Simulation summary

- trigonal vanadium diboride [P$\bar{3}$m1]: HISS+SOC DOS within ~0.4 eV of E$_{F}$ 0.269 states/eV per atom
- orthorhombic Fe$_{2}$Co$_{2}$PtNi$_{3}$ [Pmm2], neutral V$_{\mathrm{Co}}$ (next to 2 Co, 4 Fe, 4 Ni and 2 Pt), 32-atom simulation cell: PBEsol DOS within ~0.4 eV of E$_{F}$ 0.897 states/eV per atom, spin polarization ratio near the Fermi energy -44.77 %, net spin magnetisation per cell 43.22 μ_B, maximum site-projected spin moment 2.965 μ_B